| compound | symmetry | system | theory | remark | result |
|---|---|---|---|---|---|
| MgGe2 | R-3m | - | r2SCAN-L | - | electronic density of states near the Fermi level (within about 0.2 eV) 0.250 states/eV per atom; mean Fermi velocity ⟨vF⟩ 7.217 10⁵ m/s |
| HfWAg | P4/nmm | - | DFT (LDA) | - | electronic density of states near the Fermi level (within about 0.2 eV) 0.482 states/eV per atom |
| Zr₃S₃Se₂Te | P3m1 | - | r2SCAN+rVV10 | - | electronic density of states near the Fermi level (within about 0.2 eV) 0.186 states/eV per atom |
| Hf₂NbS₅Te | Cm | uniaxially strained by -1.5% along [100] | DFT-r2SCAN | - | electronic density of states near the Fermi level (within about 0.2 eV) 0.353 states/eV per atom |
| Au3Cu | Pm-3m | -1% biaxial strain in the (110) plane | DFT-r2SCAN | doubtful | electronic density of states near the Fermi level (within about 0.2 eV) 0.308 states/eV per atom; mean Fermi velocity ⟨vF⟩ 9.001 10⁵ m/s |
| PtPd₃P | C2/m | (001) biaxial strain, ε = +2% | DFT-r2SCAN | - | electronic density of states near the Fermi level (within about 0.2 eV) 0.418 states/eV per atom; energy difference ΔE with respect to the unstrained lattice 12.11 meV/atom; mean in-plane stress σ∥ (positive = tensile) 6.111 GPa |
| TiCuGa₂ | Cmcm | keeping the ScCuGa₂ lattice | BEEF-vdW | - | electronic density of states near the Fermi level (within about 0.2 eV) 0.732 states/eV per atom |
| NbZrB₂ | Amm2 | - | OFR2 | - | electronic density of states near the Fermi level (within about 0.2 eV) 0.363 states/eV per atom; mean Fermi velocity ⟨vF⟩ 4.916 10⁵ m/s |
| molybdenum diarsenide | Cmc2₁ | (001) biaxial strain, ε = -2% | DFT-HSE06 | - | electronic density of states near the Fermi level (within about 0.2 eV) 0.086 states/eV per atom |
| Sc5Co | C2/m | -1% biaxial strain in the (001) plane | GAM | - | electronic density of states near the Fermi level (within about 0.2 eV) 1.351 states/eV per atom |
| CaScIrPt | Amm2 | keeping the CaLaIrPt lattice | DFT-PBEsol | - | electronic density of states near the Fermi level (within about 0.2 eV) 0.592 states/eV per atom; mean Fermi velocity ⟨vF⟩ 1.981 10⁵ m/s |
| BaGe5 | P6/mmm | - | DFT (LDA) | doubtful | electronic density of states near the Fermi level (within about 0.2 eV) 0.323 states/eV per atom |
| Y₄AuZn | P4/mmm | (001) biaxial strain, ε = -1.2% | BEEF-vdW | - | electronic density of states near the Fermi level (within about 0.2 eV) 1.563 states/eV per atom; energy difference ΔE with respect to the unstrained lattice 1.794 meV/atom; mean in-plane stress σ∥ (positive = tensile) -0.970 GPa |
| Sc₃HfCd₄ | P4/mmm | - | DFT-r2SCAN | - | electronic density of states near the Fermi level (within about 0.2 eV) 0.882 states/eV per atom; shear modulus (VRH average) 35.20 GPa; Young's modulus (Voigt–Reuss–Hill average) 92.23 GPa; single-crystal elastic constant C11 98.49 GPa; single-crystal elastic constant C12 72.16 GPa; single-crystal elastic constant C13 72.11 GPa |
| TaGe | Immm | - | vdW-DF3-opt1 | - | electronic density of states near the Fermi level (within about 0.2 eV) 0.233 states/eV per atom; mean Fermi velocity ⟨vF⟩ 3.998 10⁵ m/s |
| Cu₃Ni₃Sn₂ | Pm | (010) biaxial strain, ε = -1.2% | DFT-PBEsol | - | electronic density of states near the Fermi level (within about 0.2 eV) 0.469 states/eV per atom; energy difference ΔE with respect to the unstrained lattice 3.187 meV/atom; mean in-plane stress σ∥ (positive = tensile) -3.243 GPa |